Simulation summary

Crystal; Space group; System; Functional; Remark; Result
KAgC2N2; R-3m; uniaxial [1-100] strain of -1%; PBEsol; -; "m_h* (harmonic average over directions) 2.658 mₑ; strain energy per atom 0.087 meV per atom; σ_uniaxial (tensile > 0) -0.067 GPa"
ordered In0.375Ga0.625Se0.625S0.375; P3m1; at a pressure of 2 GPa; r²SCAN+D3(BJ); -; m_h* (harmonic average over directions) 0.314 mₑ
CH3N3O2Se; P-1; -; r²SCAN+D3(BJ); -; m_h* (harmonic average over directions) 3.771 mₑ
LiNbO3-type ZnSnO3; R3c; -; HSE06; doubtful; m_h* (harmonic average over directions) 2.406 mₑ